Formula; Space group; Case; Functional; Remark; Result
Ag3 Hf2 Ni1; P4mm; (110) surface plane, 4.8 Å thick film; GGA-PBEsol; -; work function 4.39 eV
TlCdFBr2; P21/m; sheet, 1 layer; r2SCAN+rVV10; -; "mean distance to the nearest neighbour 2.514 Å; height between the outermost atoms 4.590 Å; lattice constant a 3.960 Å; lattice constant b 9.720 Å"
Ir1 O4 Sr1; C2/c; (001) surface plane, 7.6 Å thick film; GGA-PBEsol; -; surface energy 0.64 J/m2
C6 Fe1 N6 Pb2; P-3; nanosheet, 2 ML; LDA+U; -; cleavage energy 0.79 J/m2
Pt2CuAl; P4/mmm; Ni substituting for Cu, 1 in 8; r2SCAN meta-GGA; -; "lattice constant a 3.952 Å; lattice constant c 3.514 Å; mean distance from the doped site to its 12 nearest neighbours 2.681 Å; change in volume per atom -0.215 %"
Ga6 N5 Sb1; Pm; -; GGA-PBEsol; -; density of states within about 0.4 eV of the Fermi level 0.126 states/eV per atom
Ga4TeSeS2; -; Sb substituting for Se in a sheet, 1 in 4; HSE06 hybrid DFT; doubtful; ionization energy 5.89 eV
C1 Hf6 N5; Cmmm; (010) surface plane, 13.6 Å thick film; r2SCAN meta-GGA; -; "mean distance to the nearest neighbour 2.221 Å; distance between the film's outermost nuclei 11.51 Å; shortest distance between two atoms 2.113 Å"
MgRh2Al; P4/mmm; -; r2SCAN meta-GGA; -; "density of states within about 0.2 eV of the Fermi level 0.268 states/eV per atom; mean Fermi velocity 7.782 10⁵ m/s"
Ga2 O4 Pb1; Fd-3m; -; HSE06 hybrid DFT; -; calculated band gap 3.13 eV
potassium hexahydridosilicate; Fm-3m; neutral Si-site vacancy, 36-atom cell, chemical potentials of the pure elements; SevenNet-0 (machine-learned potential); -; defect formation energy 2.64 eV
CuGeO3; -; neutral Cu vacancy in a sheet, 30-atom cell, from the pure elements; GGA-PBEsol; not the ground state; defect formation energy 2.02 eV
Mo6 W1; I4/mmm; (001) surface plane, 11.0 Å thick film; HISS; doubtful: it includes the strain energy of another functional's geometry; surface energy 4.13 J/m2
Al1 P3; R-3m; (0001) surface plane, 9.1 Å thick film; r2SCAN meta-GGA; -; calculated band gap 0.74 eV
Cd4 Cs7 K1 Pb4; P1; pair in the far arrangement; r2SCAN meta-GGA; -; interaction energy of the pair (negative for attraction) -0.018 eV
Ba1 O6 Se2 Sr1; R-3; neutral O self-interstitial, 30 atoms/cell; r2SCAN meta-GGA; -; "calculated widest gap near the Fermi level 4.074 eV; calculated gap between filled and empty levels 4.074 eV"
Ti4ZnInO2; P-6m2; Pb substituting for Ti (site 1 of 2), 1 in 16; GGA-PBEsol; -; substitution energy 2.97 eV
Fe6Ga2Al; C2/m; (100) surface, 7.9 Å film; r2SCAN+rVV10; doubtful: the cells may differ in a second way, such as a distortion that only some of them made, so their differences needn't come from the stated change; work function 3.86 eV
Ag1 Cu1 Hf2; P4mm; -; r2SCAN meta-GGA; -; energy of formation -0.12 eV/atom
F1 Mo1 O4 Sc1; C2/m; (110) surface plane, 10.5 Å thick film; r2SCAN+D3(BJ); -; ionization energy 9.04 eV
Lu4Se3S; Pm-3m; neutral S-on-Se antisite, 32-atom cell; r2SCAN+D4; -; density of states within about 0.4 eV of the Fermi level 0.442 states/eV per atom
CoNi4; I4/m; (001) surface, 3.5 Å film; EAM (force field); -; surface energy 1.95 J/m2
Hf1 Mo1 Zn1 Zr1; F-43m; (110) surface plane, 7.0 Å thick film; GGA-PBEsol; -; density of states within about 0.2 eV of the Fermi level 1.132 states/eV per atom
Pt2 S2 Se4 Ta1; P3m1; neutral S-on-Se antisite defect (site 2 of 4), 36 atoms/cell; r2SCAN+rVV10; -; density of states within about 0.4 eV of the Fermi level 0.238 states/eV per atom